Simulation summary

According to PBEsol, the (1 0 0) surface plane of In5Ni2Zr (space group I4/mmm, No. 139) (8.6 Å thick) has a DOS within ~0.2 eV of EF of 0.648 states/eV per atom. According to r2SCAN, the (010) surface of Fe5As (space group Cmmm) (17.8 Å film) has a DOS within ~0.2 eV of EF of 0.705 states/eV per atom, a spin polarisation near the Fermi level of -44.10 % and a max. atomic spin moment ms of 3.115 Bohr magnetons. At the r2SCAN level, MoW4 (space group I4/m, No. 87) shows a DOS within ~0.2 eV of EF of 0.435 states/eV per atom. According to HSE06, the (110) surface of TiVMoCo (space group F-43m) (10.5 Å film) has a DOS within ~0.2 eV of EF of 0.503 states/eV per atom. According to rev-vdW-DF2, AgZn2Zr (space group Fm-3m, No. 225) has a DOS within ~0.2 eV of EF of 0.468 states/eV per atom and an average band velocity magnitude at EF of 4.940 10⁵ m/s. At the HSE06 level, the (1 1 0) surface plane of RuTa5W4 (space group P4/mmm, No. 123) (6.8 Å thick) shows a DOS within ~0.2 eV of EF of 0.799 states/eV per atom. According to LDA, a thin film exposing the (001) face of Au2BiSn (film thickness ca. 8 Å, Miller–Bravais indices {10-10} in the underlying hexagonal lattice) has a DOS within ~0.2 eV of EF of 0.488 states/eV per atom. At the MS-PBEl level, the (1 0 0) surface plane of Ga2Ir2La (space group P4/nmm, No. 129) (6.4 Å thick) shows a DOS within ~0.2 eV of EF of 0.588 states/eV per atom. At the PBEsol level, the (100) surface of Pt5Cu (space group C2/m) (11.6 Å film) shows a DOS within ~0.2 eV of EF of 1.291 states/eV per atom. According to HSE06, the (110) surface of Pd8SnSb2 (space group C2/m) (7.8 Å film) has a DOS within ~0.2 eV of EF of 0.411 states/eV per atom. At the PBEsol level, C2Ga2TaTi3 (space group P3m1, No. 156) shows a DOS within ~0.2 eV of EF of 0.374 states/eV per atom, a Hill shear modulus of 119.5 GPa, a polycrystalline Young's modulus (Hill) of 289.2 GPa, a C11 of 332.9 GPa, a C12 of 82.69 GPa and a C13 of 95.98 GPa. According to TASK, the (0 0 1) surface plane of AgBaSi (space group P213, No. 198) (10.2 Å thick) has a DOS within ~0.2 eV of EF of 0.484 states/eV per atom. At the HISS level, the (10-10) surface plane of Al4NiPt2 (space group R-3m, No. 166) (3.6 Å thick) shows a DOS within ~0.2 eV of EF of 0.362 states/eV per atom. According to LDA, the (1 1 0) surface plane of CrNb3 (space group Fm-3m, No. 225) (4.5 Å thick) has a DOS within ~0.2 eV of EF of 1.566 states/eV per atom. According to r2SCAN, SiZnZr2 (space group Amm2, No. 38) has a DOS within ~0.2 eV of EF of 0.560 states/eV per atom and an average band velocity magnitude at EF of 4.151 10⁵ m/s. According to LDA, the (110) surface of In3Ga2Te5 (space group I4/mmm) (6.1 Å film) (remark: doubtful) has a DOS within ~0.2 eV of EF of 0.377 states/eV per atom.